Computed values

1. L12 Fe3Ga in Pm-3m, +1.5% uniaxial strain along [111], other dimensions held: PBEsol+SOC calculated E_gap 0.00 eV
2. hexagonal CaLaGdCu₆ in P6₃/mmc, No. 194: DFT-HSE06 (remark: doubtful: it includes the strain energy of another functional's geometry) total-energy difference E − E(ordered P6̄m2) -2.696 meV/atom
3. VPtSe₂Te₂, 2D sheet: DFT-PBEsol (remark: doubtful) WF 4.40 eV
4. tetragonal Ti₄CrN₄ in I4/m, No. 87: DFT-HSE06 average DOS within approximately ±0.2 eV of the Fermi level 0.353 states/eV per atom, spin polarisation in the vicinity of the Fermi level -9.46 %, highest spin magnetic moment among all atomic sites 2.699 μB
5. cubic Cs₃SF in Pm3̄m, No. 221: SevenNet-l3i5 (machine-learned potential) atomic volume 37.0 Å3/atom
6. MgHfNi4 in F-43m: HSEsol average DOS within approximately ±0.2 eV of the Fermi level 0.481 states/eV per atom, Hill-averaged shear modulus GH 75.80 GPa, polycrystalline Young's modulus (Hill) 199.3 GPa, C11 254.7 GPa, C12 141.4 GPa, C44 92.12 GPa
7. monoclinic TaSn₂PtS₈ in P2/m, No. 10, biaxial ε∥ = -0.5%, (001) plane: r²SCAN+rVV10 a-axis length 6.170 angstrom, lattice parameter b 3.568 angstrom, cell parameter along the c axis 11.65 angstrom, density 5.632 g/cm³, mean nearest-neighbour (NN) spacing 2.491 angstrom, shortest center-to-vertex distance in the Sn coordination polyhedron 2.541 angstrom
8. monoclinic Pt₁₀NiPd in C2/m, No. 12: DFT-PBEsol atomic volume 14.8 Å3/atom
9. trigonal Sc₄Sb₂AsP in P3̄m1, No. 164: DFT-r2SCAN C33 145.3 GPa, C44 71.39 GPa, Poisson's ratio (Hill) 0.243, vL (polycrystal) 5.568 km s⁻¹, transverse acoustic velocity vT in polycrystalline form 3.246 km s⁻¹, θD from elastic constants 379.6 K
10. MoRu2Al6 in Fmmm, -1% biaxial strain in the (001) plane: SevenNet-l3i5 (machine-learned potential) atomic volume 14.3 Å3/atom
11. orthorhombic InGa₃P₂Sb₂ in Cmm2, No. 35: DFT-HSE06 calculated E_gap 0.52 eV
12. orthorhombic PbCd₃SeTe₃ in Pmm2, No. 25, (001)-plane biaxial strain: +1%, cell clamped out of plane: WC (remark: doubtful) harmonic average of the effective mass of holes over crystal directions 0.870 mₑ
13. orthorhombic CF₃I in Cmce, No. 64, at 1.5 GPa: DFT (LDA) harmonic average of the effective mass of holes over crystal directions 1.388 mₑ
14. tetragonal Y₂MnIr₄As₃ in P4̄m2, No. 115: DFT (LDA) (remark: not the ground state; doubtful: it includes the strain energy of another functional's geometry) formation energy from the elements -0.66 eV atom⁻¹
15. Ca2AuGe2 in C2/m: MACE-MPA-0 (machine-learned potential) Hill-averaged shear modulus GH 31.01 GPa, polycrystalline Young's modulus (Hill) 78.34 GPa, Poisson's ratio (Hill) 0.263, vL (polycrystal) 3.993 km s⁻¹, transverse acoustic velocity vT in polycrystalline form 2.264 km s⁻¹, θD from elastic constants 262.9 K
16. tetragonal Zr₃Fe₂Cu in P4/mmm, No. 123: RPA@r²SCAN formation energy from the elements -0.16 eV atom⁻¹
17. tetragonal CoPtAs in P4/nmm, No. 129: SCAN average DOS within approximately ±0.2 eV of the Fermi level 0.264 states/eV per atom
18. Cs3NbO4 in Imm2, +1.5% biaxial strain in the (001) plane: HSE06+BSE binding energy of the lowest zero-momentum exciton 0.816 eV, index of refraction n at a wavelength of 589 nm accounting for electron-hole attraction 1.806
19. orthorhombic W₅CoRu₅Pt in Imm2, No. 44, cell parameters taken from Nb₅CoRu₅Pt: DFT-HSE06 average DOS within approximately ±0.4 eV of the Fermi level 0.558 states/eV per atom, spin polarisation in the vicinity of the Fermi level 10.83 %, highest spin magnetic moment among all atomic sites 2.145 μB
20. SnGe3Te4 in Pmmm: MS2 (remark: doubtful: it includes the strain energy of another functional's geometry) formation energy from the elements -0.08 eV atom⁻¹
21. orthorhombic Lu₂SeO₅ in Aem2, No. 39, cell parameters taken from Bi₂SeO₅: r²SCAN+D3(BJ) calculated minimum direct band gap 4.481 eV
22. orthorhombic BaAgGa₂ in Cmcm, No. 63: PET-OMAD-S (machine-learned potential) Hill-averaged shear modulus GH 13.60 GPa, polycrystalline Young's modulus (Hill) 36.88 GPa, Poisson's ratio (Hill) 0.356, vL (polycrystal) 3.027 km s⁻¹, transverse acoustic velocity vT in polycrystalline form 1.432 km s⁻¹, θD from elastic constants 166.1 K
23. InAl7As7Sb in Cm: DFT-PBEsol atomic volume 24.2 Å3/atom
24. hexagonal CdO in P6₃/mmc, No. 194: MS0 average DOS within approximately ±0.2 eV of the Fermi level 0.163 states/eV per atom, ⟨vF⟩ 2.011 10⁵ m/s